First-principles data

Formula  Symmetry  Method  Volume per atom [Å³/atom]
Cs3Lu2Cl9  P-3m1, #164  r2SCAN meta-GGA  32.0
Gd2ONF  P-3m1, #164  r2SCAN meta-GGA  14.6
LaMo6Se8  R-3, #148  GGA-PBE  21.3
FeRh8  P-3m1, #164  r2SCAN meta-GGA  13.6